compound, symmetry, method, result
Co4 Ge4 Hf3, Immm, BEEF-vdW, DOS within ~0.4 eV of EF 0.681 states/eV per atom
Ge3 Hf1 O8, P2/m, DFT-r2SCAN, a-axis length 4.510 Å; unit-cell parameter b 2.964 Å; cell length c 9.075 Å